Simulation summary

At the r²SCAN level, an O atom (bonded to 2 In and 1 Ga; 3.15 Å from the defect) at an O vacancy holding one H (charge -1; as H on metal; the missing O was bonded to 3 In; nearest metals In at 2.0 Å, In at 2.2 Å, In at 2.3 Å, Ga at 3.2 Å and Zn at 3.6 Å) in underdense amorphous InGaZnO4 of density 4.75 g/cm³ (remark: not checked against measurements; a learned potential made the glass; it may ionize in a larger cell; metals trap two of the electrons, and in HSE06 such forms are almost never as stable as charge +1; without the cell's charged background, about 0.2 eV higher per unit of positive charge; with the core hole its sign may differ) shows an O 1s binding energy shift in the initial-state approximation, relative to the O mean in the pristine film of -0.48 eV and an initial-state oxygen 1s core-electron binding energy minus that of the same atom without the defect of 0.07 eV.
At the r²SCAN level, an O atom (bonded to 2 Ga and 1 Zn; 2.94 Å from the defect) at an O vacancy holding one H (charge +1; as H on metal; the missing O was bonded to 3 Ga; nearest metals Ga at 1.7 Å, Ga at 2.7 Å, Zn at 3.2 Å, Ga at 3.3 Å and Zn at 3.5 Å) in amorphous In-Ga-Zn-O (In:Ga:Zn = 1:2:1) (remark: not checked against measurements; a learned potential made the glass; without the cell's charged background, about 0.2 eV higher per unit of positive charge; with the core hole its sign may differ) shows an O 1s binding energy shift in the initial-state approximation, relative to the O mean in the pristine film of -0.10 eV and an initial-state oxygen 1s core-electron binding energy minus that of the same atom without the defect of -0.18 eV.
According to r²SCAN, an O atom (bonded to 1 In, 1 Ga and 2 Zn; 3.16 Å from the defect) at interstitial H (charge -1; as a hydroxyl; nearest metals Zn at 2.7 Å, In at 2.8 Å, In at 2.8 Å, In at 2.8 Å and Zn at 2.9 Å) in amorphous In-Ga-Zn-O (In:Ga:Zn = 5:1:3) (remark: not checked against measurements; a learned potential made the glass; it may ionize in a larger cell; metals trap two of the electrons, and in HSE06 such forms are almost never as stable as charge +1; includes a lasting rearrangement of the glass; without the cell's charged background, about 0.2 eV higher per unit of positive charge; with the core hole its sign may differ) has an O 1s binding energy shift in the initial-state approximation, relative to the O mean in the pristine film of 0.54 eV and an initial-state oxygen 1s core-electron binding energy minus that of the same atom without the defect of 0.37 eV.
According to r²SCAN, an O atom (bonded to 2 In and 1 Zn; 3.30 Å from the defect) at an O vacancy holding one H (charge -1; as H on metal; the missing O was bonded to 1 In, 1 Ga and 2 Zn; nearest metals Zn at 1.9 Å, Ga at 1.9 Å, Zn at 2.4 Å, In at 3.2 Å and Ga at 3.4 Å) in amorphous In-Ga-Zn-O (In:Ga:Zn = 3:1:2) (remark: not checked against measurements; a learned potential made the glass; it may ionize in a larger cell; metals trap two of the electrons, and in HSE06 such forms are almost never as stable as charge +1; without the cell's charged background, about 0.2 eV higher per unit of positive charge; with the core hole its sign may differ) has an O 1s binding energy shift in the initial-state approximation, relative to the O mean in the pristine film of -0.59 eV and an initial-state oxygen 1s core-electron binding energy minus that of the same atom without the defect of 0.12 eV.
According to r²SCAN, an O atom (bonded to 1 Ga and 3 Zn; 2.92 Å from the defect) at interstitial H (charge -1; as a hydroxyl; nearest metals Zn at 2.3 Å, Zn at 2.4 Å, Ga at 2.6 Å, Ga at 2.6 Å and Ga at 2.9 Å) in amorphous Ga-Zn oxide (Ga:Zn = 1:2) (remark: not checked against measurements; a learned potential made the glass; metals trap two of the electrons, and in HSE06 such forms are almost never as stable as charge +1; without the cell's charged background, about 0.2 eV higher per unit of positive charge; with the core hole its sign may differ) has an O 1s binding energy shift in the initial-state approximation, relative to the O mean in the pristine film of 0.17 eV and an initial-state oxygen 1s core-electron binding energy minus that of the same atom without the defect of -0.15 eV.
According to r²SCAN, an O atom (bonded to 2 Ga and 1 Zn; 3.63 Å from the defect) at an O vacancy holding two H (charge +2; as one H on metal and a hydroxyl; the missing O was bonded to 2 In and 1 Ga; nearest metals Ga at 1.9 Å, In at 2.1 Å, In at 2.2 Å, Ga at 3.2 Å and Ga at 3.2 Å) in amorphous In-Ga-Zn-O (In:Ga:Zn = 1:3:2) (remark: not checked against measurements; a learned potential made the glass; without the cell's charged background, about 0.2 eV higher per unit of positive charge; with the core hole its sign may differ) has an O 1s binding energy shift in the initial-state approximation, relative to the O mean in the pristine film of 0.21 eV and an initial-state oxygen 1s core-electron binding energy minus that of the same atom without the defect of 0.22 eV.
At the r²SCAN level, an O atom (bonded to 2 In and 2 Zn; 2.94 Å from the defect) at an O vacancy holding one H (charge -1; as H on metal; the missing O was bonded to 3 In; nearest metals In at 1.9 Å, In at 2.2 Å, In at 2.4 Å, In at 2.5 Å and Ga at 3.6 Å) in amorphous In-Ga-Zn-O (In:Ga:Zn = 5:1:6) (remark: not checked against measurements; a learned potential made the glass; it may ionize in a larger cell; metals trap two of the electrons, and in HSE06 such forms are almost never as stable as charge +1; includes a lasting rearrangement of the glass; without the cell's charged background, about 0.2 eV higher per unit of positive charge; with the core hole its sign may differ) shows an O 1s binding energy shift in the initial-state approximation, relative to the O mean in the pristine film of -0.15 eV and an initial-state oxygen 1s core-electron binding energy minus that of the same atom without the defect of -0.17 eV.
According to r²SCAN, an O atom (of a hydroxyl; neighbours Zn at 1.99 Å (which has 4 O), Zn at 2.03 Å (5 O); H at 0.969 Å; 0.97 Å from the defect) at interstitial H (charge -1; as a hydroxyl; nearest metals Zn at 2.4 Å, Zn at 2.4 Å, Ga at 3.1 Å, In at 3.4 Å and Ga at 3.4 Å) in amorphous In-Ga-Zn-O (In:Ga:Zn = 1:1:4) (remark: not checked against measurements; a learned potential made the glass; metals trap two of the electrons, and in HSE06 such forms are almost never as stable as charge +1; without the cell's charged background, about 0.2 eV higher per unit of positive charge; with the core hole its sign may differ) has an O 1s binding energy shift in the initial-state approximation, relative to the O mean in the pristine film of -0.21 eV and an initial-state oxygen 1s core-electron binding energy minus that of the same atom without the defect of 0.04 eV.
At the r²SCAN level, an O atom (bonded to 1 In and 2 Ga; 3.01 Å from the defect) at interstitial H (charge +1; as a hydroxyl; nearest metals In at 2.7 Å, In at 2.7 Å, In at 2.7 Å, Ga at 3.0 Å and In at 3.3 Å) in amorphous InGaO_x (In/Ga = 1/1) (remark: not checked against measurements; a learned potential made the glass; without the cell's charged background, about 0.2 eV higher per unit of positive charge; with the core hole its sign may differ) shows an O 1s binding energy shift in the initial-state approximation, relative to the O mean in the pristine film of -0.63 eV and an initial-state oxygen 1s core-electron binding energy minus that of the same atom without the defect of -0.70 eV.
At the r²SCAN level, an O atom (bonded to 1 In and 2 Ga; 2.92 Å from the defect) at interstitial H (charge -1; as H on metal; nearest metals Zn at 1.6 Å, In at 2.1 Å, Ga at 2.7 Å, Zn at 2.8 Å and In at 3.2 Å) in amorphous In-Ga-Zn-O (In:Ga:Zn = 2:1:1) (remark: not checked against measurements; a learned potential made the glass; usually not the lowest form at this charge; without the cell's charged background, about 0.2 eV higher per unit of positive charge; with the core hole its sign may differ) shows an O 1s binding energy shift in the initial-state approximation, relative to the O mean in the pristine film of 0.09 eV and an initial-state oxygen 1s core-electron binding energy minus that of the same atom without the defect of -0.08 eV.
According to r²SCAN, an O atom (bonded to 2 In and 1 Zn; 3.02 Å from the defect) at an O vacancy holding two H (charge 0; as two H on metals; the missing O was bonded to 4 In; nearest metals In at 2.1 Å, In at 2.2 Å, In at 2.7 Å, In at 3.0 Å and In at 3.5 Å) in amorphous InZnO_x (In/Zn = 2/1) (remark: not checked against measurements; a learned potential made the glass; the structure isn't a minimum in HSE06; with the core hole its sign may differ) has an O 1s binding energy shift in the initial-state approximation, relative to the O mean in the pristine film of -0.16 eV and an initial-state oxygen 1s core-electron binding energy minus that of the same atom without the defect of 0.31 eV.